Calculated properties

Crystal  Space group  Functional  Lowest optical phonon at the zone centre (negative if imaginary) [cm⁻¹]
IIn₂LaO₄  P4/mmm  MACE-MPA-0 (machine-learned potential)  -61.89